Fr2Te2Se3 (C2/m) / r2SCAN+rVV10 / computed band-gap energy (incl. SOC): 0.00 eV
Sr2Au4Zn3In (P-4m2) / DFT (r2SCAN) / computed band-gap energy (incl. SOC): 0.00 eV
Pt₆CuZn₃ (P2₁/m) / DFT (r2SCAN) / computed band-gap energy (incl. SOC): 0.00 eV
TaPdSe₅ (Cmcm) / hybrid DFT (HSE06) / computed band-gap energy (incl. SOC): 0.00 eV
Ta₂WRh (P4/mmm) / DFT (r2SCAN) / computed band-gap energy (incl. SOC): 0.00 eV
Ta₂Nb₆Mo (P1̄) / DFT (r2SCAN) / computed band-gap energy (incl. SOC): 0.00 eV
PbPd₂O₄ (I4₁/a) / hybrid DFT (HSE06) / computed band-gap energy (incl. SOC): 0.00 eV
Y₃Bi₂Te (Immm) / r2SCAN+rVV10 / computed band-gap energy (incl. SOC): 0.00 eV
Ce₅AmP₆ (C2/m) / r2SCAN+rVV10 / computed band-gap energy (incl. SOC): 0.00 eV
BaMo3Te3 (P63/m) / hybrid DFT (HSE06) / computed band-gap energy (incl. SOC): 0.00 eV
Na₂In (C222₁) / hybrid DFT (HSE06) / computed band-gap energy (incl. SOC): 0.00 eV
Hf3Mn2Ru (Cmmm) / DFT (r2SCAN) / computed band-gap energy (incl. SOC): 0.00 eV